phonons alone in PBEsol, at 300 K gives Ba3Ir4Pb4 in I-43m an electron mean free path at room temperature of 2.8 nm. phonons alone in r2SCAN, at 300 K predicts that the yttrium magnesium hafnium antimonide Y2MgHfSb2 in P-4m2, no. 115 has an electron mean free path at room temperature of 5.2 nm. phonons alone in PBEsol, at 300 K gives C14 Laves phase ScTc2 an electron mean free path at room temperature of 1.9 nm. phonons alone in PBEsol, at 300 K gives the calcium cadmium hydride Ca4Cd3H in I-4m2, no. 119 an electron mean free path at room temperature of 8.4 nm. phonons alone in PBEsol, at 300 K predicts that intermetallic Ti3Ir2Ga3 in P-62m, no. 189 has an electron mean free path at room temperature of 4.9 nm. phonons alone in PBEsol, at 300 K gives intermetallic Mg4PdPt3 in P4/mmm, no. 123 an electron mean free path at room temperature of 43.0 nm. phonons alone in PBEsol, at 300 K predicts that intermetallic RhIrAl2 in P4/mmm, no. 123 has an electron mean free path at room temperature of 59.7 nm. phonons alone in PBEsol, at 300 K predicts that intermetallic CaMgHg2 in Fm-3m, no. 225 has an electron mean free path at room temperature of 9.0 nm. phonons alone in PBEsol, at 300 K predicts that terbium arsenide in Fm-3m, no. 225 has an electron mean free path at room temperature of 27.2 nm. phonons alone in PBEsol, at 300 K gives the palladium platinum indium phosphide Pd4PtInP in P4/mmm, no. 123 an electron mean free path at room temperature of 25.1 nm. phonons alone in r2SCAN, at 300 K gives the barium gold hydride BaAu2H in Imm2, no. 44 an electron mean free path at room temperature of 14.7 nm. phonons alone in PBEsol, at 300 K gives the yttrium iridium phosphide YIrP in I4_1md, no. 109 an electron mean free path at room temperature of 2.9 nm. phonons alone in PBEsol, at 300 K gives the protactinium germanide PaGe in Fm-3m, no. 225 an electron mean free path at room temperature of 8.7 nm. phonons alone in PBEsol, at 300 K predicts that the strontium copper germanide SrCuGe3 in I4mm, no. 107 has an electron mean free path at room temperature of 11.5 nm. phonons alone in r2SCAN, at 300 K predicts that inverse perovskite Sc3AlN has an electron mean free path at room temperature of 8.8 nm. phonons alone in PBEsol, at 300 K predicts that MgPdBi in F-43m has an electron mean free path at room temperature of 12.8 nm. phonons alone in PBEsol, at 300 K gives the lanthanum ruthenium phosphide LaRu2P2 in I4/mmm, no. 139 an electron mean free path at room temperature of 3.9 nm. phonons alone in PBEsol, at 300 K predicts that intermetallic LiLaSn2 in Cmcm, no. 63 has an electron mean free path at room temperature of 7.8 nm. phonons alone in PBEsol, at 300 K predicts that intermetallic LuPd3 in Pm-3m, no. 221 has an electron mean free path at room temperature of 17.0 nm. phonons alone in r2SCAN, at 300 K gives the zirconium carbide Zr3C in P6_3/mmc, no. 194 an electron mean free path at room temperature of 6.9 nm. phonons alone in PBEsol, at 300 K gives RbCo2P2 in I4/mmm an electron mean free path at room temperature of 13.0 nm. phonons alone in PBEsol, at 300 K gives CaCu in P63/mmc an electron mean free path at room temperature of 16.7 nm. phonons alone in PBEsol, at 300 K gives the zirconium beryllium silicide ZrBeSi in P-6m2, no. 187 an electron mean free path at room temperature of 38.4 nm. phonons alone in PBEsol, at 300 K gives CaLu2BiPo2 in P-3m1 an electron mean free path at room temperature of 10.8 nm.